Simulation summary

DFT (PBEsol) run on AlBN2 (space group Cm) finished: mean distance from B to its 4 nearest neighbours = 1.608 Å
DFT (PBEsol) run on BAl3N4 (space group Pm, #6) finished: mean distance from B to its 4 nearest neighbours = 1.679 Å